First-principles data

crystal & case & theory & remark & result \\
\hline
dissociation of adsorbed cyclo[CCHCH(O)CHCH] into cyclo[CCCH(O)CHCH]* and H* on Ru(10$\bar{1}$1) & - & rev-vdW-DF2 & - & C-H distance in the transition state (breaking bond) 1.57 Å; magnitude of the transition state's imaginary frequency (rigid slab) 921 cm-1; net Bader charge on the adsorbate in the transition state -1.12 e; zero-point correction to the forward barrier -0.13 eV \\
CH$_{3}$NC(CH$_{3}$)NCH* + O* → CH$_{3}$NC(CH$_{3}$)NC* + OH* step on the (111) surface of Rh & - & rev-vdW-DF2 & - & C-H distance in the transition state (breaking bond) 1.47 Å; H-O distance in the transition state (forming bond) 1.18 Å; magnitude of the transition state's imaginary frequency (rigid slab) 1378 cm-1; net Bader charge on the adsorbate in the transition state -0.92 e; zero-point correction to the forward barrier -0.17 eV \\
reaction Mo((CH3)3CN)2Cl2* → Mo(CH3C(CH2)(CH3)N)((CH3)3CN)Cl2* + H* on Mo(110) & - & rev-vdW-DF2 & it probably has a faster way to split & C-H distance in the transition state (breaking bond) 1.44 Å; magnitude of the transition state's imaginary frequency (rigid slab) 1137 cm-1; net Bader charge on the adsorbate in the transition state -2.10 e; zero-point correction to the forward barrier -0.19 eV \\
dissociation of adsorbed CH$_{2}$CHNH$_{2}$ into adsorbed CHCHNH$_{2}$ and H on the Al/Ni-terminated NiAl(110) surface & - & rev-vdW-DF2 & - & C-H distance in the transition state (breaking bond) 1.73 Å; magnitude of the transition state's imaginary frequency (rigid slab) 736 cm-1; net Bader charge on the adsorbate in the transition state -0.93 e; zero-point correction to the forward barrier -0.15 eV \\
the reaction cyclo[CH(O)CH2CH2CHCHCH]* → cyclo[CCHCH(O)CH2CH2CH]* + H* on W(110) & - & rev-vdW-DF2 & - & C-H distance in the transition state (breaking bond) 1.60 Å; magnitude of the transition state's imaginary frequency (rigid slab) 992 cm-1; net Bader charge on the adsorbate in the transition state -1.75 e; zero-point correction to the forward barrier -0.14 eV \\
the reaction tmeda* + O* → CH3N(CH3)CH2CHN(CH3)CH3* + OH* on Co(0001) & tmeda: tetramethylethylenediamine & rev-vdW-DF2 & a lower path, on which other bonds change too, may exist & C-H distance in the transition state (breaking bond) 1.49 Å; H-O distance in the transition state (forming bond) 1.16 Å; magnitude of the transition state's imaginary frequency (rigid slab) 1043 cm-1; net Bader charge on the adsorbate in the transition state -0.91 e; zero-point correction to the forward barrier -0.15 eV \\
dissociation of adsorbed C$_{2}$H$_{5}$ into adsorbed C$_{2}$H$_{4}$ and H on the Al/Rh-terminated RhAl(110) surface & - & rev-vdW-DF2 & - & C-H distance in the transition state (breaking bond) 1.35 Å; magnitude of the transition state's imaginary frequency (rigid slab) 451 cm-1; net Bader charge on the adsorbate in the transition state -0.11 e; zero-point correction to the forward barrier -0.12 eV \\
the reaction CH3CH2C* → CH3CHC* + H* on Si-terminated hexagonal MoSi2(10-11) & - & rev-vdW-DF2 & - & C-H distance in the transition state (breaking bond) 1.49 Å; magnitude of the transition state's imaginary frequency (rigid slab) 611 cm-1; net Bader charge on the adsorbate in the transition state -1.61 e; zero-point correction to the forward barrier -0.15 eV \\
C$_{2}$H$_{5}$(ads) → C$_{2}$H$_{4}$(ads) + H(ads) on the Ir(111) surface & - & rev-vdW-DF2 & - & C-H distance in the transition state (breaking bond) 1.51 Å; magnitude of the transition state's imaginary frequency (rigid slab) 739 cm-1; net Bader charge on the adsorbate in the transition state 0.01 e; zero-point correction to the forward barrier -0.12 eV \\
the reaction CH3C(CH2)NH2* → CH2C(CH2)NH2* + H* on Cu(111) & - & rev-vdW-DF2 & - & C-H distance in the transition state (breaking bond) 1.68 Å; magnitude of the transition state's imaginary frequency (rigid slab) 1046 cm-1; net Bader charge on the adsorbate in the transition state -0.17 e; zero-point correction to the forward barrier -0.19 eV \\
H atom transfer from adsorbed CH$_{3}$CH(CH$_{3}$)CH(CH$_{3}$)CH$_{3}$ to the Al-terminated RuAl(100) surface, leaving CH$_{3}$CH(CH$_{3}$)C(CH$_{3}$)CH$_{3}$* & - & rev-vdW-DF2 & - & C-H distance in the transition state (breaking bond) 1.61 Å; magnitude of the transition state's imaginary frequency (rigid slab) 1267 cm-1; net Bader charge on the adsorbate in the transition state -0.74 e; zero-point correction to the forward barrier -0.17 eV \\
the reaction Ni(dmap)* → Ni(CH3N(CH2)CH2CH(CH3)O)* + H* on Ni(111) & dmap: 1-dimethylamino-2-propoxide & rev-vdW-DF2 & - & C-H distance in the transition state (breaking bond) 1.59 Å; magnitude of the transition state's imaginary frequency (rigid slab) 929 cm-1; net Bader charge on the adsorbate in the transition state -0.18 e; zero-point correction to the forward barrier -0.20 eV \\